ZnCu<sub>2</sub>MgO<sub>4</sub> (space group #5) / r²SCAN-L (remark: doubtful: it includes the strain energy of another functional's geometry) / relative energy vs. the Pmm2 ordering with 100% heteroatomic pairs 10.55 meV atom⁻¹